{"formula": "wurtzite cadmium sulfide", "case": "+1% [1-100] uniaxial strain", "xc": "PBEsol+D3(BJ)", "directional harmonic mean hole mass ⟨1/m_h*⟩⁻¹ [m0]": 0.302, "measured": "unstrained CdS (wurtzite, P63mc): hole mass 0.8 m_e"}
{"formula": "KAgGe2H6", "sg": "No. 6", "xc": "PBEsol", "directional harmonic mean hole mass ⟨1/m_h*⟩⁻¹ [m0]": 0.598, "G_VRH [GPa]": 3.97, "modulus of elasticity (Hill average) [GPa]": 10.38, "Poisson's ratio (Hill)": 0.309, "longitudinal wave velocity of the polycrystalline aggregate [km/s]": 2.223}
{"formula": "Pt2Cu3Al5 intermetallic", "sg": "No. 123", "case": "+1.2% [110] uniaxial strain", "xc": "PBEsol", "DOS near E_F (about ±0.2 eV) [states/eV per atom]": 0.280, "strain energy E_s [meV per atom]": 0.428, "tension-positive uniaxial stress [GPa]": 1.204}
{"formula": "Sr2Sc2Se5 (strontium scandium selenide)", "sg": "No. 46", "xc": "mBEEF", "remark": "doubtful: it includes the strain energy of another functional's geometry", "heat of formation [eV/atom]": -2.0}
{"formula": "MgTiCl6", "sg": "R-3", "xc": "PBEsol", "atomic volume [Å³/atom]": 22}
{"formula": "Cu2ZnZrSe4", "sg": "C2", "xc": "HSE06", "calculated energy band gap [eV]": 1.8}
{"formula": "Pb2MnMoO6 (lead manganese molybdenum oxide)", "sg": "No. 87", "xc": "HSE06", "remark": "doubtful", "calculated energy band gap [eV]": 0.0}
{"formula": "Ca2Pd2GaSn3", "sg": "Cm", "case": "at 0.5 GPa", "xc": "PBEsol", "atomic volume [Å³/atom]": 21}
{"formula": "Ni12SnSi3", "sg": "P4/mmm", "xc": "PBEsol", "heat of formation [eV/atom]": -0.4}
{"formula": "MgAl2GeO6", "sg": "No. 164", "case": "biaxially strained by -1.6% in the (0001) plane", "xc": "GW (G0W0 from HSE06)", "calculated energy band gap [eV]": 3.8}
{"formula": "W7Ni intermetallic", "sg": "No. 229", "xc": "PBEsol", "atomic volume [Å³/atom]": 15}
{"formula": "Sc3PdNi2 intermetallic", "sg": "No. 123", "xc": "MACE-MPA-0 (machine-learned potential)", "lowest q = 0 optical phonon frequency ν_opt (minus sign if imaginary) [1/cm]": 78.83}
{"formula": "TiNbRh6In4 intermetallic", "sg": "No. 47", "xc": "r²SCAN", "calculated energy band gap [eV]": 0.0}
{"formula": "Re3S3SeTe2", "sg": "No. 8", "xc": "HSE06+D3(BJ)", "highest spin magnetic moment among all atomic sites [Bohr magnetons]": 0.666}
{"formula": "Ni3PtPd3Al", "sg": "C2/c", "xc": "HSE06", "DOS near E_F (about ±0.4 eV) [states/eV per atom]": 0.300, "spin polarization near E_F [%]": -21.97, "highest spin magnetic moment among all atomic sites [Bohr magnetons]": 0.950}
{"formula": "Cd4Mg3S2Se5", "sg": "No. 160", "case": "biaxially strained by -1.2% in the (11-20) plane", "xc": "HSE06", "unit cell dimension c [Å]": 66.34, "density [g/cm³]": 5.607, "nearest-neighbor distance averaged over all atoms [Å]": 2.710, "shortest center-to-vertex distance in the S coordination polyhedron [Å]": 2.623, "distance from sulfur to the furthest atom in its first coordination sphere [Å]": 2.755, "strain component in the direction normal to (11-20) [%]": 0.944}
{"formula": "RuCo5 intermetallic", "sg": "No. 65", "xc": "PBEsol", "DOS near E_F (about ±0.2 eV) [states/eV per atom]": 1.629, "spin polarization near E_F [%]": -10.98}
{"formula": "Mg3Cd3Se5Te", "sg": "No. 156", "xc": "LDA", "remark": "doubtful: it includes the strain energy of another functional's geometry", "heat of formation [eV/atom]": -0.8}
{"formula": "tetragonal tungsten bronze K3Li2Nb5O15", "sg": "No. 127", "case": "biaxially strained by +1.5% in the (110) plane", "xc": "PET-OMat-S+D3(BJ) (machine-learned potential)", "strain energy E_s [meV per atom]": 6.325, "mean biaxial stress (tension positive) [GPa]": 5.037}
{"formula": "AuNi8CuSn2 intermetallic", "sg": "No. 156", "xc": "AM05", "DOS near E_F (about ±0.4 eV) [states/eV per atom]": 1.129}
{"formula": "Al2B4As3PSb2", "sg": "No. 8", "xc": "r²SCANh+SOC", "calculated E_g^dir [eV]": 1.171}
{"formula": "Ti2RhAl5 intermetallic", "sg": "No. 12", "xc": "LDA", "heat of formation [eV/atom]": -0.4}
{"formula": "Nb7Cr intermetallic", "sg": "No. 139", "xc": "PET-OMat-S (machine-learned potential)", "heat of formation [eV/atom]": 0.1}
{"formula": "MAX-phase Ti2AlN", "case": "biaxially strained by +1.5% in the (11-20) plane", "xc": "r²SCAN", "atomic volume [Å³/atom]": 13}
{"formula": "Ca2ScIn3O8", "sg": "Cm", "xc": "MS1", "calculated energy band gap [eV]": 2.9}
{"formula": "HfMoO5 (hafnium molybdenum oxide)", "sg": "No. 38", "case": "external pressure of 2 GPa", "xc": "LDA", "calculated energy band gap [eV]": 0.0}
{"formula": "Cs2H2Te", "sg": "C2/c", "case": "-1% biaxial strain in the (010) plane", "xc": "MS-PBEl", "strain energy E_s [meV per atom]": 0.430, "mean biaxial stress (tension positive) [GPa]": -0.164}
{"formula": "Pt3Ni3Cd2", "sg": "Pmmm", "xc": "LDA", "magnetic moment [μB/atom]": 0.2}
{"formula": "Ag2CuIn intermetallic", "sg": "No. 156", "case": "external pressure of 4 GPa", "xc": "r²SCAN", "(V − V_0)/V_0 [%]": -3.901}
{"formula": "B5N3PAs", "sg": "No. 44", "xc": "PET-MAD-S 1.6 (machine-learned potential)", "elastic-constant Debye temperature T_D [K]": 1096}
{"formula": "ZrSnSi2O8", "sg": "No. 82", "xc": "mBJ", "electron band mass [m0]": 0.62}
{"formula": "BAl2N2As", "sg": "No. 156", "xc": "HSE06", "calculated E_g^dir [eV]": 1.387, "median optical transition energy [eV]": 7.737}